{"formula": "Bi2GeO5", "sg": "Cmc21", "case": "under biaxial strain of +1.5% in the (001) plane", "xc": "r²SCAN", "ΔE vs. the undeformed cell [meV per atom]": 3.217, "average in-plane stress (σxx + σyy)/2 (tensile > 0) [GPa]": 2.640}
{"formula": "Al3CuRu", "sg": "I4mm", "case": "+6.75% [110]/[001] shear strain", "xc": "SevenNet-0 (machine-learned potential)", "ΔE vs. the undeformed cell [meV per atom]": 7.799, "shear stress σs [GPa]": 2.767}
{"formula": "Chevrel-phase Mo6US8", "case": "under biaxial strain of +1% in the (10-10) plane", "xc": "PET-OMat-S (machine-learned potential)", "ΔE vs. the undeformed cell [meV per atom]": 2.225, "average in-plane stress (σxx + σyy)/2 (tensile > 0) [GPa]": 1.892}
{"formula": "Zn3Mg2S2Se3", "sg": "Imm2", "case": "under biaxial strain of +2% in the (010) plane", "xc": "PET-OMat-S (machine-learned potential)", "ΔE vs. the undeformed cell [meV per atom]": 5.973, "average in-plane stress (σxx + σyy)/2 (tensile > 0) [GPa]": 2.012}
{"formula": "Cd3Be2STe4", "sg": "Cm", "case": "+1.5% shear strain between [010] and [100]", "xc": "PET-OMAD-S (machine-learned potential)", "ΔE vs. the undeformed cell [meV per atom]": 0.299, "shear stress σs [GPa]": 0.232}
{"formula": "ScPd2Ga4", "sg": "R-3m", "case": "-1% uniaxial strain along [11-20]", "xc": "PET-OMAD-S (machine-learned potential)", "ΔE vs. the undeformed cell [meV per atom]": 0.531, "applied uniaxial stress (σ > 0 for tension) [GPa]": -0.969}
{"formula": "In2GaTeSe2", "sg": "Cm", "case": "-3% uniaxial strain along [100], other dimensions held", "xc": "rev-vdW-DF2", "ΔE vs. the undeformed cell [meV per atom]": 5.757, "applied uniaxial stress (σ > 0 for tension) [GPa]": -2.024}
{"formula": "Si3Ge5", "sg": "R3m", "case": "under biaxial strain of +3% in the (0001) plane", "xc": "GGA-PBEsol", "ΔE vs. the undeformed cell [meV per atom]": 20.81, "average in-plane stress (σxx + σyy)/2 (tensile > 0) [GPa]": 4.927}
{"formula": "PbGe3C2", "sg": "P3m1", "case": "-2.25% biaxial strain in the (11-20) plane, other dimensions held", "xc": "CHGNet 0.3.0 (machine-learned potential)", "remark": "doubtful: it relaxed to a cell whose proportions differ from the given one's by over 8%", "ΔE vs. the undeformed cell [meV per atom]": 6.591, "average in-plane stress (σxx + σyy)/2 (tensile > 0) [GPa]": -2.416}
{"formula": "PtBaN", "sg": "P42/mmc", "case": "+2.25% [100]/[001] shear strain", "xc": "PET-OMAD-S (machine-learned potential)", "ΔE vs. the undeformed cell [meV per atom]": 0.858, "shear stress σs [GPa]": 0.591}
{"formula": "InGaP2", "sg": "P3m1", "case": "-3% biaxial strain in the (0001) plane", "xc": "GFN1-xTB (tight binding)", "ΔE vs. the undeformed cell [meV per atom]": 20.14, "average in-plane stress (σxx + σyy)/2 (tensile > 0) [GPa]": -4.605}
{"formula": "In4P2BiSb", "sg": "Pmm2", "case": "uniaxial [100] strain of -1.5%, laterally clamped", "xc": "PBEsol+D3(BJ)", "ΔE vs. the undeformed cell [meV per atom]": 1.922, "applied uniaxial stress (σ > 0 for tension) [GPa]": -1.419}
{"formula": "Mn3Ge", "sg": "P63/mmc", "case": "ε_[1-100] = +2.4%, uniaxial", "xc": "SevenNet-0 (machine-learned potential)", "ΔE vs. the undeformed cell [meV per atom]": 2.365, "applied uniaxial stress (σ > 0 for tension) [GPa]": 2.640}
{"formula": "Hf4CN3", "sg": "C2/c", "case": "+1.5% shear strain between [010] and [100]", "xc": "PET-OMAD-S (machine-learned potential)", "ΔE vs. the undeformed cell [meV per atom]": 1.400, "shear stress σs [GPa]": 2.538}
{"formula": "Cu3Ag5", "sg": "P2/m", "case": "under biaxial strain of +0.8% in the (001) plane", "xc": "EAM (force field)", "ΔE vs. the undeformed cell [meV per atom]": 0.732, "average in-plane stress (σxx + σyy)/2 (tensile > 0) [GPa]": 0.931}
{"formula": "ScSb3Se6", "sg": "R-3m", "case": "under biaxial strain of -0.5% in the (0001) plane", "xc": "r2SCAN+rVV10", "ΔE vs. the undeformed cell [meV per atom]": 0.469, "average in-plane stress (σxx + σyy)/2 (tensile > 0) [GPa]": -0.525}
{"formula": "Na6Cs3SbAs2O12", "sg": "I222", "case": "+3% [010]/[001] shear strain", "xc": "r²SCAN", "ΔE vs. the undeformed cell [meV per atom]": 0.760, "shear stress σs [GPa]": 0.468}
{"formula": "SrGaSiH", "sg": "P3m1", "case": "+2.4% biaxial strain in the (10-10) plane, other dimensions held", "xc": "SOGGA", "ΔE vs. the undeformed cell [meV per atom]": 8.114, "average in-plane stress (σxx + σyy)/2 (tensile > 0) [GPa]": 2.953}
{"formula": "Cr", "sg": "Im-3m", "case": "-1% biaxial strain in the (001) plane", "xc": "MEAM (force field)", "ΔE vs. the undeformed cell [meV per atom]": 2.887, "average in-plane stress (σxx + σyy)/2 (tensile > 0) [GPa]": -3.886}
{"formula": "In3Ru", "sg": "P42/mnm", "case": "under biaxial strain of +3% in the (110) plane, other dimensions fixed", "xc": "PET-OMat-S+D3(BJ) (machine-learned potential)", "ΔE vs. the undeformed cell [meV per atom]": 24.20, "average in-plane stress (σxx + σyy)/2 (tensile > 0) [GPa]": 5.373}
{"formula": "Cu2O (cuprous oxide)", "sg": "Imma", "case": "under biaxial strain of +1% in the (010) plane", "xc": "r²SCAN", "ΔE vs. the undeformed cell [meV per atom]": 0.302, "average in-plane stress (σxx + σyy)/2 (tensile > 0) [GPa]": 0.601}
{"formula": "TaLaBa2O6", "sg": "P21/c", "case": "under biaxial strain of -1.2% in the (010) plane", "xc": "r²SCAN", "ΔE vs. the undeformed cell [meV per atom]": 3.686, "average in-plane stress (σxx + σyy)/2 (tensile > 0) [GPa]": -2.875}
{"formula": "Bi3NbO7", "sg": "C2221", "case": "+2.4% biaxial strain in the (010) plane, other dimensions held", "xc": "CHGNet 0.3.0+D3(BJ) (machine-learned potential)", "ΔE vs. the undeformed cell [meV per atom]": 11.96, "average in-plane stress (σxx + σyy)/2 (tensile > 0) [GPa]": 4.929}
{"formula": "In2F3", "sg": "C2/m", "case": "under biaxial strain of -0.75% in the (001) plane", "xc": "r²SCAN", "ΔE vs. the undeformed cell [meV per atom]": 0.727, "average in-plane stress (σxx + σyy)/2 (tensile > 0) [GPa]": -0.543}
{"formula": "RuPuB4", "sg": "Cmmm", "case": "ε_[010] = +2%, uniaxial", "xc": "PET-OMat-S (machine-learned potential)", "remark": "not the ground state", "ΔE vs. the undeformed cell [meV per atom]": 5.019, "applied uniaxial stress (σ > 0 for tension) [GPa]": 7.830}
{"formula": "A15 IrV3", "case": "under biaxial strain of +2.4% in the (110) plane, other dimensions fixed", "xc": "MACE-MPA-0 (machine-learned potential)", "ΔE vs. the undeformed cell [meV per atom]": 21.97, "average in-plane stress (σxx + σyy)/2 (tensile > 0) [GPa]": 10.18}
{"formula": "Gd2CuO4 (gadolinium cuprate)", "sg": "I4/mmm", "case": "ε_[100] = -2.4%, uniaxial", "xc": "MACE-MPA-0 (machine-learned potential)", "ΔE vs. the undeformed cell [meV per atom]": 4.725, "applied uniaxial stress (σ > 0 for tension) [GPa]": -4.915}
{"formula": "KRb5Ag2Br4", "sg": "C2/m", "case": "-1.5% uniaxial strain along [100]", "xc": "GGA-PBEsol", "ΔE vs. the undeformed cell [meV per atom]": 0.297, "applied uniaxial stress (σ > 0 for tension) [GPa]": -0.153}
{"formula": "V7Cr6", "sg": "R-3m", "case": "+3% biaxial strain in the (0001) plane", "xc": "GGA-PBEsol", "ΔE vs. the undeformed cell [meV per atom]": 20.95, "average in-plane stress (σxx + σyy)/2 (tensile > 0) [GPa]": 9.179}
{"formula": "Ga2In2GeO8", "sg": "C2/m", "case": "under biaxial strain of -3% in the (001) plane", "xc": "GGA-PBEsol", "ΔE vs. the undeformed cell [meV per atom]": 18.50, "average in-plane stress (σxx + σyy)/2 (tensile > 0) [GPa]": -7.201}
{"formula": "AgAlTe2", "sg": "I-42d", "case": "+3% biaxial strain in the (100) plane", "xc": "PET-MAD-S 1.6+D3(BJ) (machine-learned potential)", "ΔE vs. the undeformed cell [meV per atom]": 7.269, "average in-plane stress (σxx + σyy)/2 (tensile > 0) [GPa]": 1.283}
{"formula": "Ni3In", "sg": "Pm-3m", "case": "+1.8% shear strain between [110] and [001]", "xc": "PET-OMat-S (machine-learned potential)", "ΔE vs. the undeformed cell [meV per atom]": 1.229, "shear stress σs [GPa]": 1.669}